Simulation summary

loss of Cl from Al(N(CH3)2)Cl* to form Al(N(CH3)2)* and Cl* on the mixed Al/Ir termination of IrAl(110) / r2SCAN+rVV10//rev-vdW-DF2 (remark: this method puts whole depositions too far uphill) / ΔE_rxn (species adsorbed separately) 0.65 eV
the reaction Rh(CH2CHCH2)* → Rh* + CH2CHCH2* on Rh(111) / optB88-vdW//rev-vdW-DF2 (remark: this method puts whole depositions too far uphill) / ΔE_rxn (species adsorbed separately) 0.17 eV
a-SiO2 slab with 4.1 surface OH per nm², reaction O-H* + IiPr → O* and (IiPr·H)* (IiPr = 1,3-diisopropylimidazol-2-ylidene), 1.45 nm² of surface per supercell / optB88-vdW//r2SCAN+rVV10 (remark: not checked against measurements; one patch of a glass that a learned potential made; the reference surface relaxed to a lower form; the slab has a lower form) / reaction energy from the separated reactants to the adsorbed products -2.75 eV
the reaction CH4* → CH3* + H* on Ru(0001) precovered with 5.9 I per nm², 1.02 nm² cell / r2SCAN+rVV10//rev-vdW-DF2 (remark: not checked against measurements) / ΔE_rxn (species adsorbed separately) 0.18 eV
a-Al2O3 slab with 7.2 surface OH per nm², reaction O-H* + CoCp2 → O-Co(C5H5)* + CpH (CoCp2 = bis(cyclopentadienyl)cobalt), 1.11 nm² of surface per supercell / HSE06-D3(BJ)//r2SCAN+rVV10 (remark: not checked against measurements; its electronic state is in doubt; one patch of a glass that a learned potential made; the slab has a lower form) / ΔE_r for non-interacting reactants going to non-interacting products 0.23 eV / desorption energy E_des of the gas-phase product 0.18 eV
decomposition of surface-bound SiH3F to surface-bound SiH3 and fluorine adatom on Mo(110) / r2SCAN+rVV10//rev-vdW-DF2 (remark: not checked against measurements) / ΔE_rxn (species adsorbed separately) 0.17 eV
the reaction CoO(CH2CHCH2)* → CoO* + CH2CHCH2* on Co(0001) / r2SCAN+rVV10//rev-vdW-DF2 (remark: this method puts whole depositions too far uphill) / ΔE_rxn (species adsorbed separately) -0.01 eV
clean Si(001)-2×1, strained by −3.0% in its plane, reaction S (adatom) + Si (top layer) → S (top layer) + Si (adatom) (an adatom's exchange into the top layer), 2.22 nm² cell / rev-vdW-DF2//r2SCAN+rVV10 (remark: not checked against measurements) / ΔE_rxn 0.52 eV / reaction energy for forming the product at the most favorable site found 0.25 eV